DFT results

HSE06 hybrid DFT gives Al≡O3 in place of •Si≡O3 near the {0001} 4H-SiC–SiO2 interface (4.6 Å into the amorphous SiO2 from interface 1, the Si face, (0001), of 4H-SiC against SiO2) (remark: one site in one model; a hybrid's energy for a metal is a doubtful reference; not checked against measurements) a passivation reaction energy (negative if exothermic) exchanging atoms with fcc Al and Si (Fermi level at mid-gap of 4H-SiC) of -1.28 eV.